Compound & Symmetry & System & Theory & Remark & Result \\
\hline
interface model of monoclinic HfO2(001) on a-SiO2 & - & O atom (bonded to 4 Hf at 2.11 to 2.19 Å; 3.1 Å from the defect's centre; 2.7 Å into the monoclinic HfO2 from the interface) at an O vacancy (charge -2; 3.5 Å into the monoclinic HfO2 from the interface) in a stack & r2SCAN ΔSCF on HSE06 geometries & atoms' shifts narrowly missed their lab check; one small model of the interface & change in the same atom's O 1s binding energy on introducing the defect -0.65 eV \\
a-HfO2 with OH coverage of 6.7 nm⁻² & - & Si atom (bonded to 3 Cl and Si, and to 2 O of the surface) of intact adsorbed Si2Cl6, 0.84 nm⁻² coverage & HSE06 ΔSCF on r2SCAN+rVV10 geometries & not checked against measurements; one small patch, and a learned potential made the glass; at best metastable, as a reacted form is lower & Si 2p3/2 core-level shift with respect to Si bound to 3 Cl and another Si in gaseous Si2Cl6 -2.18 eV \\
Si-N cleavage reaction in the SiN_x wet etch by aqueous HF (model cluster SiF3-N(SiH3)2) & - & no extra explicit waters, [etchant] = 1 mol/L, by an associative mechanism & ωB97M-V/SMD//B3LYP-D4 & this method missed its lab check; the change with temperature is unreliable; ωB97M-V's Si-N barriers are far below those from measured etch rates & Gibbs free energy barrier at 80 °C (largest rise from the reactants or any preceding minimum) 102.7 kJ/mol; base-10 logarithm of the per-bond Eyring rate in s⁻¹ at 80 °C and an etchant concentration of 1 mol L⁻¹ -2.3 \\
indium gallium oxide (amorphous, 1 In per 1 Ga) & - & O atom (of a hydroxyl; neighbours Ga at 1.92 Å (which has 4 O), In at 2.14 Å (5 O); H at 1.007 Å; 1.01 Å from the defect) at interstitial H (charge -1; as a hydroxyl; nearest metals Ga at 2.3 Å, Ga at 2.5 Å, In at 2.5 Å, In at 3.2 Å and In at 3.2 Å) & r2SCAN & not checked against measurements; a learned potential made the glass; metals trap two of the electrons, and in HSE06 such forms are almost never as stable as charge +1; includes a lasting rearrangement of the glass; without the cell's charged background, about 0.2 eV higher per unit of positive charge; with the core hole its sign may differ & O 1s XPS binding energy shift (initial-state approximation) referenced to the mean of all O sites in the defect-free film 0.21 eV; O 1s binding energy shift in the initial-state approximation, relative to the same atom without the defect 0.66 eV \\
tantalum hemicarbide & P-3m1, no. 164 & added Sb atom, occupying a C site after displacing its C atom & r2SCAN & - & net Bader charge of antimony -0.98 e; magnetic moment on the Sb atom 0 μB; V_rel 26.7 Å^3; shortest antimony-tantalum distance 2.49 Å; shortest antimony-carbon distance 3.12 Å \\
α-cristobalite SiO2(101) with 4.9 Q3 silanols (single Si-OH) per nm² & - & reaction O-WF5* + N2H4 → O-WF4(NHNH2)* + HF (co-reactant's ligand exchange; following O-H* + WF6 → O-WF5* + HF; the grafted W is bonded to one O of the surface), periodic surface cell, 1.63 nm² & rev-vdW-DF2//r2SCAN+rVV10 & not checked against measurements & adsorption energy before reaction (negative if bound) -0.93 eV; reaction energy with both reactants and products at infinite separation 0.47 eV; best-site reaction energy including product desorption, from separated reactants to separated products (best of the sites found) -0.25 eV; E_rxn with the gaseous product still adsorbed, relative to the separated reactants 0.10 eV; desorption energy of the gaseous product 0.37 eV \\
Si(110):H (1 H per topmost Si) & - & ordered monolayer of the alkyne C10H18 (Si-H* + R-C≡CH → Si-CH=CHR*, R = octyl), molecular coverage 4.79 nm⁻², 2 per periodic cell & rev-vdW-DF2 & not checked against measurements & reaction energy per molecule relative to the uncoated surface and gas-phase molecules (negative = favorable) -2.59 eV; area-normalized reaction energy with respect to the uncoated substrate and the vapor (negative values favorable) -12.4 eV/nm² \\
rutile GeO2 & P42/mnm & Co on Ge's site, net spin 1 μB at charge 0 and 0 μB at charge -1 & HISS & such values missed their lab check & PL band width W(0 K) for electron capture by the 0 state 0.59 eV \\
a-InGaZnO (In:Ga:Zn = 2:1:3) & - & hydroxyl's O at interstitial H (charge -1; with two electrons trapped on metals) & LAK ΔSCF on r2SCAN geometries & a learned potential made the glass; most sites may ionize in a larger cell; some sites aren't minima in HSE06; most sites include a lasting rearrangement of the glass; most sites are probably less stable than at charge +1 & dispersion (1 s.d.) of oxygen 1s core-level shifts among 29 sites 0.46 eV \\
Co monomer at an A step (square microfacet) on Pd(111) & - & - & PBEsol & the same calculation in r2SCAN+rVV10 missed its lab check on metal adatoms; one such structure, met by chance & adsorption energy of the atom from vacuum, after it has incorporated into or reconstructed the surface -5.173 eV \\
cubic scandia & - & H in an interstitial position (H_i), total magnetic moment 0 μB for q = +1 and 1 μB for q = 0 & r2SCAN & one charge is never the lowest (negative U) & configuration coordinate displacement ΔQ for the +1/0 transition 2.85 amu^½ Å; largest atomic displacement between the +1 and 0 charge states 1.83 Å \\
divanadium nitride & P-31m, no. 162 & vacancy-mediated migration of Mn, on the V sublattice, in a pair with one V vacancy & PBEsol on r2SCAN geometries & not checked against measurements & solute–vacancy binding energy (positive = attractive) 0.29 eV \\